First-principles data

* orthorhombic ZnMgO2 (Pmc2_1), point defect N_{i}, chemically ordered alloy: DD-RSH-CAM (remark: a lower state may be missing; the host's gap may be too wide; this method missed its lab check) (3+/+) CTL above the VBM 2.02 eV, (3+/+) CTL below the CBM 3.72 eV, (+/0) CTL above the VBM 3.81 eV, (+/0) CTL below the CBM 1.93 eV, (0/-) CTL above the VBM 5.14 eV, (0/-) CTL below the CBM 0.59 eV
* cubic STO, point defect Er_{Ti}: r2SCAN with HSE06 band edges (remark: the host's gap is unsure; the carriers probably lie mostly on the host's atoms; this method missed its lab check; 4f levels left out) (+/-) CTL above the VBM 0.46 eV, (+/-) CTL below the CBM 2.87 eV
* monoclinic zirconium dioxide (P2_1/c), point defect S_{O}, Wyckoff position 4e, coordinated by 3 Zr and 1 O at an average distance of 2.21 Å: G0W0 from r2SCAN + r2SCAN relaxation energies (remark: an unsure finite-size correction; the host's gap may be too narrow; not converged with the cell's size; not checked against measurements) (6+/4+) CTL above the VBM 1.06 eV
* bixbyite indium(III) oxide, point defect Co_{In}, at the In site with 6 O neighbors (average distance 2.18 Å), spin moment 4 μB in the 0 charge state and 3 μB in the -1 charge state: DD-r2SCAN (0/-) CTL above the VBM 2.46 eV, (0/-) CTL below the CBM 1.06 eV